{"compound": "NaSb3O8", "space_group": "P21/c", "method": "r²SCAN", "D_calc [g cm⁻³]": 6.01, "ΔE vs. competing phases [meV per atom]": 10, "cohesion energy [eV/atom]": 4.22}
{"compound": "Ta36MgSi17C18", "space_group": "P-6m2", "method": "r²SCAN", "shear modulus [GPa]": 119, "modulus of elasticity [GPa]": 305}
{"compound": "TiSi (titanium monosilicide)", "space_group": "I41/amd", "system": "(112) face", "method": "r²SCAN", "work function Φ [eV]": 4.5}
{"compound": "BeAu2O4HF", "space_group": "Cmcm", "method": "HSE", "calculated electronic band gap [eV]": 3.1}
{"compound": "TcZn3Mg12Te16", "space_group": "I-43m", "method": "r2SCAN+rVV10", "bulk modulus [GPa]": 41}
{"compound": "HfLu2CaSe6", "space_group": "C2", "method": "r²SCAN", "V/N [Å^3/atom]": 27}
{"compound": "PbNb2O6 (lead niobate)", "space_group": "R3m", "system": "ion: O, by: vacancy, directions: 3", "method": "a learned potential (on structures that it relaxed and DFT didn't)", "MLIP migration energy for three-dimensional vacancy-mediated O diffusion [eV]": 0.56}
{"compound": "Cd2HgF6", "space_group": "Immm", "method": "DD-RSH-CAM with spin-orbit coupling", "calculated bandgap difference (lowest direct − fundamental, DD-RSH-CAM) [eV]": 0.02}
{"compound": "NbCrYCaO6", "space_group": "Pc", "method": "HSE", "calculated electronic band gap [eV]": 1.3}
{"compound": "Ti2CSb (0001) surface", "space_group": "R-3m", "method": "PET-MAD, on structures that it relaxed and DFT didn't", "remark": "on (0001)", "MLIP activation barrier E_a for H2 dissociation from the gas phase at MLIP-optimized geometries [eV]": 0.00}
{"compound": "BiNiSr2", "space_group": "Pnma", "method": "GGA-PBEsol", "remark": "the magnetic order is undecided", "maximum atomic magnetic moment μ_max [Bohr magnetons]": 0.25, "saturation magnetisation μ_0M_s [T]": 0.03, "absolute spin polarisation at the Fermi level [%]": 47, "FM stabilisation energy against the most favourable competing order [meV per magnetic atom]": 1}
{"compound": "N-Nb2O5", "space_group": "C2/m", "method": "DD-r2SCANH with spin-orbit coupling", "calculated electronic band gap [eV]": 3.7, "experiment": "Nb2O5 (phase not stated): band gap = 3.49 eV (approximate)"}
{"compound": "Sr5PbGaN3", "space_group": "Pnma", "method": "r2SCAN+rVV10", "formation energy from the elements [eV/atom]": -0.7}
{"compound": "Sn3In4O12", "space_group": "P-1", "method": "r²SCAN", "self-trapped hole (STH) level above E_v [eV]": 1.48, "self-trapped hole (STH) binding energy [eV]": 0.52}
{"compound": "TaRhO4", "space_group": "Cmm2", "method": "HSE", "calculated electronic band gap [eV]": 1.8}
{"compound": "Ti4KAs3O2", "space_group": "P4/mmm", "method": "r²SCAN", "formation energy from the elements [eV/atom]": -1.7}
{"compound": "Cu2SiS3", "space_group": "Cmc21", "method": "r2SCAN+rVV10", "D_calc [g cm⁻³]": 4.04, "cohesion energy [eV/atom]": 4.26, "experiment": "density = 3.81 g/cm³ (high-temperature form)"}
{"compound": "NaBC7", "space_group": "Pm", "method": "r²SCAN", "D_calc [g cm⁻³]": 1.94, "ΔE vs. competing phases [meV per atom]": 37, "cohesion energy [eV/atom]": 6.80, "DOS at the Fermi level [per eV per atom]": 0.03}
{"compound": "Al2FeY", "space_group": "Cmcm", "method": "r²SCAN", "total magnetic moment per atom [μ_B/atom]": 0.5}
{"compound": "MgGaAl2", "space_group": "P4/mmm", "system": "(001) surface", "method": "r²SCAN", "γ_surf [J/m²]": 0.7}
{"compound": "TaThN3 (100) surface", "space_group": "Pnma", "method": "GGA-PBEsol", "γ_surf [J/m²]": 1.1}
{"compound": "Pd2Co", "space_group": "I4/mmm", "method": "r²SCAN", "bulk modulus [GPa]": 177}
{"compound": "SnMgAg2Se4", "space_group": "I-42m", "method": "r2SCAN+rVV10", "formation energy from the elements [eV/atom]": -0.6}
{"compound": "Ga2O3 (gallia)", "space_group": "P-3m1", "method": "r2SCAN+rVV10", "D_calc [g cm⁻³]": 5.76, "ΔE vs. competing phases [meV per atom]": 174, "cohesion energy [eV/atom]": 4.90, "experiment": "Ga2O3 (C2/m): cohesive energy = 4.94 eV per atom (heats of formation); Ga2O3 (α (corundum), R-3c): density = 6.4762 g/cm³ (297 K, X-ray density)"}